Computed values

Formula, System, Method, Remark, Dissociation energy at 0 K [eV]
gas-phase unimolecular decomposition of the TiBr2 cation to TiBr + Br⁺, -, ωB97M-V//ωB97X-D3(BJ), not checked against measurements, 7.90
gas-phase dissociation disilazane⁺ → NSi2H6⁺ (rearranged) + H, -, ωB97M-V//ωB97X-D3(BJ), not checked against measurements, 1.14
gas-phase dissociation BCl2(dmp)⁺ → BCl2⁺ + dmp, dmp: 3-dimethylaminopropyl, ωB97M-V//ωB97X-D3(BJ), not checked against measurements, 3.92
gas-phase dissociation Zn(OAc)2⁺ (rearranged) → Zn(OAc) + OAc⁺ (rearranged), -, ωB97M-V//ωB97X-D3(BJ), not checked against measurements, 2.22
gas-phase dissociation GeH3(OiPr)⁺ → GeH2(OiPr)⁺ + H, -, ωB97M-V//ωB97X-D3(BJ), not checked against measurements, 1.32
gas-phase dissociation acnac⁺ (rearranged) → CH3CCHC(O)CH3⁺ + NMe, parent molecule: the neutral radical of the 4-methylamino-3-penten-2-onato ligand, ωB97M-V//ωB97X-D3(BJ), not checked against measurements, 5.45
In + CF3⁻ dissociation channel of gaseous In(CF3)⁻, -, ωB97M-V//ωB97X-D3(BJ), not checked against measurements, 1.43
gas-phase dissociation ZrCpMe2⁻ → ZrMe2⁻ + Cp, -, ωB97M-V//ωB97X-D3(BJ), not checked against measurements; a ground state's spin is unsure, 4.20
the gas-phase dissociation NiCl2(AsH3)⁻ → NiCl(AsH3) + Cl⁻, -, ωB97M-V//ωB97X-D3(BJ), not checked against measurements, 1.90
the gas-phase dissociation SnH2(NCMe)⁻ (in loosely held pieces) → SnH(NCMe) + H⁻, NCMe: acetonitrile, ωB97M-V//ωB97X-D3(BJ), not checked against measurements, 2.98
gas-phase dissociation GaCl(OiPr)⁻ → GaCl⁻ + OiPr, -, ωB97M-V//ωB97X-D3(BJ), not checked against measurements, 4.06
gas-phase dissociation Ta(allyl)Cl4⁺ (rearranged) → TaCl4 + allyl⁺, -, ωB97M-V//ωB97X-D3(BJ), not checked against measurements, 1.44
gas-phase dissociation Nb(O)Me3⁺ → Nb(O)Me2 + CH3⁺, -, ωB97M-V//ωB97X-D3(BJ), not checked against measurements, 3.50
SiH2FCl⁻(g) → SiH2Cl(g) + F⁻(g), -, ωB97M-V//ωB97X-D3(BJ), not checked against measurements; the ion is at best metastable, 3.06
gas-phase dissociation Ru(allyl)Br(CO)3⁻ (rearranged) → Ru(allyl)(CO)3 + Br⁻, -, ωB97M-V//ωB97X-D3(BJ), not checked against measurements, 0.80
the gas-phase dissociation Sn(dmamp)2⁺ → Sn(dmamp)⁺ + dmamp, dmamp: 1-dimethylamino-2-methyl-2-propoxo, ωB97M-V//ωB97X-D3(BJ), not checked against measurements, 2.67
gas-phase dissociation c-C5F8⁻ → C5F7⁻ (SMILES F[C]1C(F)=C(F)C(F)(F)C1(F)F) + F, parent molecule: octafluorocyclopentene, ωB97M-V//ωB97X-D3(BJ), not checked against measurements, 3.08
gas-phase dissociation Ni(allyl)⁻ → Ni⁻ + allyl, -, ωB97M-V//ωB97X-D3(BJ), not checked against measurements, 1.51
gas-phase dissociation PdH(acac)⁻ → PdH⁻ + acac, acac: acetylacetonato, ωB97M-V//ωB97X-D3(BJ), not checked against measurements, 3.11
the gas-phase dissociation HfEtCl3⁻ → HfEtCl2⁻ + Cl, -, ωB97M-V//ωB97X-D3(BJ), not checked against measurements, 5.18
gas-phase dissociation Nb(vinyl)Cl4⁺ (rearranged) → Nb(vinyl)Cl3 + Cl⁺, -, ωB97M-V//ωB97X-D3(BJ), not checked against measurements, 7.61
gas-phase dissociation Si(vinyl)F3⁺ → Si(vinyl)F2 + F⁺, -, ωB97M-V//ωB97X-D3(BJ), not checked against measurements, 13.91
the gas-phase dissociation AlOCl⁺ → AlCl + O⁺, -, ωB97M-V//ωB97X-D3(BJ), not checked against measurements, 8.11
gas-phase dissociation InCl(NMe2)2⁺ → InCl(NMe2) + NMe2⁺, -, ωB97M-V//ωB97X-D3(BJ), "not checked against measurements; a ground state's spin is unsure; the ion is taken intact, though it has a lower isomer", 3.47